Compound; Case; Method; Remark; Result
polar orthorhombic (Pca21) ZrO2 with Ce on 12.5% of the cation sites; (111) film at -2% biaxial strain, one quasi-random Zr28Ce4O64 cell; r2SCAN+rVV10; -; "cell volume normalized per cation site 34.16 Å³; mean polar shift of the anions from ideal fluorite positions 0.269 Å; half the trace of the in-plane stress tensor (tensile positive) -7.2 GPa"
tetragonal (P42/nmc) ZrO2 with Y on 12.5% of the cation sites and W on 6.25% of the cation sites; stress-free, one quasi-random Zr26Y4W2O64 cell; r2SCAN+rVV10; the tetragonal cell is distorted, and is tetragonal only on average; cell volume normalized per cation site 34.25 Å³
polar orthorhombic (Pca21) Hf0.5Zr0.5O2 with La on 6.25% of the cation sites and compensating vacancies on 1.56% of the O sites; stress-free, one quasi-random Hf15Zr15La2O63 cell, uniform polarization reversal with the polar and spacer layers swapping roles; r2SCAN+rVV10; -; "transition-state volume per cation 34.24 Å³; calculated E_gap (at the transition state) 4.09 eV"
substoichiometric polar Pca2_1 HfO2 with uncompensated oxygen vacancies occupying 1.56% of the O sublattice; clamped to the polar phase's (111) plane at +2% biaxial strain, in its own lowest orientation, Hf32O63 cell; r2SCAN+rVV10; -; "cell volume normalized per cation site 33.81 Å³; half the trace of the in-plane stress tensor (tensile positive) 6.9 GPa"
tetragonal (P42/nmc) HfO2 with Al on 6.25% of the cation sites and compensating vacancies on 1.56% of the O sites; clamped to the polar phase's (111) plane at +3% biaxial strain, in its own lowest orientation, one quasi-random Hf30Al2O63 cell; r2SCAN+rVV10; the tetragonal cell is distorted, and is tetragonal only on average; "cell volume normalized per cation site 33.60 Å³; half the trace of the in-plane stress tensor (tensile positive) 2.7 GPa"
samarium-doped tetragonal HfO2 (space group P42/nmc) with Sm on 18.8% of its cation sites and compensating vacancies on 4.69% of its O sites; stress-free, one quasi-random Hf26Sm6O61 cell; r2SCAN+rVV10; "the tetragonal cell is distorted, and is tetragonal only on average; nearer to cubic than to tetragonal"; cell volume normalized per cation site 34.04 Å³
In-substituted wurtzite Al0.75Sc0.25N (12.5% cation-site substitution); stress-free, one quasi-random Al30Sc12In6N48 cell; r2SCAN+rVV10; -; "cell volume normalized per cation site 23.61 Å³; axial ratio c/a 1.564; ū (cell-averaged internal parameter) 0.3887"
tetragonal P42/nmc HfO2; clamped to the polar phase's (101) plane at +3% biaxial strain, in its own lowest orientation; r2SCAN+rVV10; the tetragonal cell is distorted, and is tetragonal only on average; "cell volume normalized per cation site 33.70 Å³; half the trace of the in-plane stress tensor (tensile positive) 2.4 GPa"